Calculated properties

[rev-vdW-DF2] C6H6 adlayer on Al-terminated Al3Ti(110), lateral cell area: 1.87 nm² (remark: not checked against measurements; a forced packing, past saturation): E_ads per adsorbate at 3.2 nm⁻² (average, negative = bound) = 0.25 eV